First-principles data

[PBE+D3(BJ)] cadmium gallium antimonide CdGa2Sb2 (Cmmm, orthorhombic): formation energy per atom = 0.1 eV/atom
[PET-OMat-S (machine-learned potential)] HfZr4C2N3 (R-3m, rhombohedral): formation energy per atom = -1.5 eV/atom
[rev-vdW-DF2] Sn2SbS2Cl3 (Cmc21): formation energy per atom = -0.8 eV/atom
[rev-vdW-DF2] Ge2V2Te5 (P-3m1, trigonal): formation energy per atom = -0.1 eV/atom
[PBE] Pb2MgSe2Te (Immm, orthorhombic): formation energy per atom = -0.7 eV/atom
[PW91] ordered Sn0.5Si0.5O2 (I-4, tetragonal): formation energy per atom = -2.0 eV/atom
[PBE] intermetallic CoNiAl (I4mm, tetragonal): formation energy per atom = -0.3 eV/atom
[PBEsol] ordered SnSe0.5Te0.5 (R-3m, rhombohedral) (remark: doubtful: it includes the strain energy of another functional's geometry): formation energy per atom = -0.4 eV/atom
[LDA] lead titanium sulfide PbTiS3 (R3m, rhombohedral): formation energy per atom = -1.0 eV/atom
[PBE] PbZnAsI (Pmm2) (remark: doubtful: it includes the strain energy of another functional's geometry): formation energy per atom = -0.2 eV/atom
[LDA] Sb7GaAs8 (Pm): formation energy per atom = 0.0 eV/atom
[LAK] intermetallic Ti2Ru4IrAl3 (P4mm, tetragonal) (remark: doubtful: it includes the strain energy of another functional's geometry): formation energy per atom = -0.9 eV/atom